First-principles data

We ran MS-B86bl on the (010) surface of MgOsO4 (space group Cmmm) (13.0 Å film) and found that its surface energy σ is 0.57 J/m2.
When the (110) surface plane of inverse Heusler Fe₂CoAl (9.9 Å thick) is calculated with EAM (force field), the surface energy σ is 1.59 J/m2.
We ran HISS on the (110) surface of Co2ZnGe (space group P4/mmm) (10.0 Å film) (remark: doubtful: it includes the strain energy of another functional's geometry) and found that its surface energy σ is 1.52 J/m2.
We ran HSE06 hybrid DFT on the (100) surface plane of Sr₂ScO₃Cl (space group P4/nmm) (6.1 Å thick) and found that its surface energy σ is 0.84 J/m2.
We ran SOGGA on the (100) surface plane of Ir₂CuO₆ (space group P4₂/mnm) (8.9 Å thick) (remark: doubtful: it includes the strain energy of another functional's geometry) and found that its surface energy σ is 1.67 J/m2.
When the (110) surface plane of CoCuAl₂ (space group Fm3̄m) (8.2 Å thick) is calculated with r2SCAN meta-GGA, the surface energy σ is 1.58 J/m2.
We ran r2SCAN meta-GGA on the (110) surface plane of Mg₂Zn₃Al₂ (space group C2/m) (11.1 Å thick) and found that its surface energy σ is 0.91 J/m2.
When the (110) surface of Sc4CoCu3 (space group P4/mmm) (11.2 Å film) is calculated with r2SCAN meta-GGA (remark: doubtful), the surface energy σ is 1.50 J/m2.
We ran PET-OMat-S (machine-learned potential) on the (110) surface of Mn5ZnGa4 (space group P4/mmm) (7.6 Å film) and found that its surface energy σ is 1.34 J/m2.
We ran HSE06 hybrid DFT on the (001) surface plane of PbO (space group P2₁2₁2₁) (13.0 Å thick) and found that its surface energy σ is 0.23 J/m2.
We ran SOGGA on the (100) surface plane of U₂Pd₂In (space group P4/mbm) (3.7 Å thick) (remark: doubtful: it includes the strain energy of another functional's geometry) and found that its surface energy σ is 1.68 J/m2.
We ran HSE06 hybrid DFT on the (100) surface plane of WCo₂Ni (space group I4/mmm) (7.2 Å thick) (remark: doubtful: it includes the strain energy of another functional's geometry) and found that its surface energy σ is 3.44 J/m2.
When the (110) surface plane of VPd₂Ag (space group P4/mmm) (7.8 Å thick) is calculated with r2SCAN meta-GGA, the surface energy σ is 1.63 J/m2.
We ran r2SCAN meta-GGA on the (010) surface of SnS (space group P212121) (8.9 Å film) and found that its surface energy σ is 0.28 J/m2.
We ran DFT (PBEsol) on the (112̄0) surface plane of HCoOCl (space group P6₃mc) (6.6 Å thick) and found that its surface energy σ is 0.18 J/m2.
We ran DFT (PBEsol) on the (100) surface plane of BaAlSiF (space group P4/nmm) (4.2 Å thick) and found that its surface energy σ is 0.79 J/m2.